PtLa2As2 (P6_3/mmc), +1.5% isotropic strain within the (0001) plane / N12 / electronic density of states near the Fermi level (within about 0.2 eV): 0.145 states/eV per atom / strain-induced change in total energy: 5.797 meV per atom / average in-plane stress (tensile positive): 2.604 GPa
NiLi4N2 (Immm) / r2SCAN meta-GGA (remark: not the ground state) / total magnetic moment per atom: 0.29 μB/atom
In3Co2Ag4Au3 (P3m1) / DFT (PBEsol) / electronic density of states near the Fermi level (within about 0.4 eV): 0.607 states/eV per atom / spin polarization ratio near the Fermi energy: -49.01 % / largest local magnetic moment (spin contribution): 1.553 Bohr magnetons
Sn2Si5C6Ge (R3m), at 2.5 GPa / DFT (PBEsol) / V/N: 12.9 Å3/atom
Ta4Zr3C7 (R3m), -3% isotropic strain within the (0001) plane / DFT (PBEsol) / electronic density of states near the Fermi level (within about 0.4 eV): 0.266 states/eV per atom / strain-induced change in total energy: 41.32 meV per atom / average in-plane stress (tensile positive): -19.64 GPa
Sn7Ni2La3 (Cmmm) / optPBE-vdW / electronic density of states near the Fermi level (within about 0.4 eV): 0.453 states/eV per atom
Rb2SCl4Br2 (I4/mmm) / SCAN / effective mass of electrons: 0.57 m₀
CoLaSiP (P4/nmm), in the LaIrSiP lattice / r2SCAN meta-GGA / calculated energy gap: 0.00 eV